Simulation summary

At the DFT (r2SCAN) level, Na7Mg8Au7HfSn3Sb2O28 (P1) (remark: with spin-orbit coupling) shows an E_compound − E_competing phases of 46 meV/atom. According to DFT (r2SCAN), Sr4MgSiTe2Se (P63/mmc) has a ΔE_f of -1.55 eV per atom. According to r²SCAN+rVV10, Tl2Ta3HS6 (P63/mcm) has a ΔE_f of -1.02 eV per atom. According to r²SCAN+U, CaFe3Ti4O12 (Im-3) has a shear elastic modulus of 113 GPa and an elastic modulus (E) of 288 GPa. According to hybrid DFT (HSE06), PbSn(BO3)2 (R-3) has a calculated E_g (direct) of 5.52 eV. According to r²SCAN+U, Li2Ni23O24 (R-3m) has a shear elastic modulus of 105 GPa and an elastic modulus (E) of 269 GPa. At the hybrid DFT (HSE06) level, MoGa6Al7Sb6As7O (P1) shows a calculated band gap of 0.62 eV. At the r²SCAN+rVV10 level, the (11-20) surface of MgHgTe2 (R3m) shows a specific surface energy of 0.36 J/m^2.